Pb3SSe2 (P-3m1) (+1.5% biaxial strain in the (0001) plane, other dimensions held) was studied in PET-MAD-S 1.6 (machine-learned potential), where its lowest ω_opt(Γ) (< 0 if imaginary) equals 26.58 cm-1.